Calculated properties

NaScPb2O6 (R3), neutral Sc interstitial, simulation box of 30 atoms
functional: optB86b-vdW
calculated largest spacing between adjacent energy levels near the Fermi level: 0.806 eV
calculated E_LUMO − E_HOMO: 0.000 eV

Fe2Pd2Ni5 (C2/m)
functional: r2SCAN meta-GGA
B0: 198 GPa

Sc3Ir2In3 (10-10) (P-62m), 6.4 Å thick
functional: HISS
calculated band gap: 0.00 eV

PdP2S6 (C2)
functional: r2SCAN+D3(BJ)
remark: doubtful
hole effective mass (harmonic mean over directions): 0.956 m_0

Au4In2Sb (P21/m), neutral Au vacancy (10-fold site), simulation box of 28 atoms
functional: rev-vdW-DF2
electronic density of states near the Fermi level (within about 0.4 eV): 0.402 states/eV per atom

MgCdAgInS4 (Cm)
functional: r2SCAN meta-GGA
mass density: 4.172 g/cc
average distance from each atom to its closest neighbor: 2.458 Å
length of lattice vector a: 15.01 Å
lattice constant b: 4.098 Å
length of lattice vector c: 7.110 Å
β (conventional cell): 117.4 deg

Sc7Si2Te2 (Imm2), P at the Te position (7-fold site), site fraction 1/6
functional: DFT (PBEsol)
substitutional energy: -0.36 eV

HfGeO4 (hafnium germanate) (I41/amd), In at the Ge position, site fraction 1/8
functional: TASK
total magnetization of the cell: 0.996 Bohr magnetons
maximum local spin moment: 0.126 Bohr magnetons

ZrNbMoN3 (P-3m1), In at the Mo position, site fraction 1/8
functional: r2SCAN meta-GGA
substitutional energy: 2.24 eV

MgLaSb2 (P4/nmm), neutral Sb vacancy (4-fold site), simulation box of 32 atoms
functional: r2SCAN meta-GGA
electronic density of states near the Fermi level (within about 0.4 eV): 0.433 states/eV per atom

β-K2SO4-type dibarium silicate, Ga at the Si position, site fraction 1/4
functional: DFT-LDA
remark: doubtful: it includes the strain energy of another functional's geometry
substitutional energy: 6.53 eV

WMoSe3Te (Pmm2), neutral Se interstitial, simulation box of 24 atoms
functional: DFT-LDA
remark: doubtful: the cells may differ in a second way, such as a distortion that only some of them made, so their differences needn't come from the stated change
calculated largest spacing between adjacent energy levels near the Fermi level: 0.399 eV
calculated E_LUMO − E_HOMO: 0.399 eV

Ba3SrIn4P4 (I4mm)
functional: SCAN+rVV10
remark: doubtful: it includes the strain energy of another functional's geometry
heat of formation: -0.83 eV/atom

RuPtZnAl (110) (F-43m), 12.7 Å thick
functional: rev-vdW-DF2
remark: doubtful: it includes the strain energy of another functional's geometry
surface energy γ: 2.13 J/m2

Ba4GeP (Fddd), neutral Ge vacancy, pure-element reservoirs, 24-atom supercell
functional: HSE06 hybrid DFT
remark: doubtful: it includes the strain energy of another functional's geometry
ΔEf: 2.33 eV

MgYAu2 (P63/mmc), In at the Mg position, site fraction 1/8
functional: DFT (PBEsol)
electronic density of states near the Fermi level (within about 0.4 eV): 0.523 states/eV per atom